formula	space group	system	functional	remark	result
BaAl$_2$Sn$_2$ (1 0 0)	No. 129	film 7.6 angstroms in thickness	GGA-PBEsol	-	surface energy 0.52 J/m2
Sc$_6$Pd$_4$CuAg	No. 139	-	GGA-PBEsol	-	volume 17.6 Å³/atom
KLaTi$_2$O$_6$	No. 12	neutral point defect V$_{O}$ (4-fold site), 30-atom supercell	HSE	-	mean outward shift of the defect site's first shell of neighbours 0.047 Å; largest shift of a host atom 0.399 Å
RbSrCl2Br	P4/mbm	(101) surface, 9.4 Å film	LAK	-	ionization potential 7.02 eV
Ta$_3$IrRh$_2$	No. 123	neutral point defect Rh$_{Ta}$ (next to 8 Rh and 4 Ta), relative to the pure elements, supercell of 24 atoms	HSE	doubtful: it includes the strain energy of another functional's geometry	formation energy -0.27 eV
HfSnS4	C2/c	sheet, 1 layer	WC	-	ionization potential 6.69 eV
half-Heusler MgCuSb	-	neutral point defect Sb$_{i}$, 24-atom supercell	r²SCAN	doubtful: a label or description may not fit the structure that was computed	largest shift of a host atom 3.185 Å
LaY$_2$Fe$_4$Ni$_5$	No. 5	-	BEEF-vdW	-	spin polarisation near the Fermi level -54.19 %; largest spin moment on one atom 2.391 μB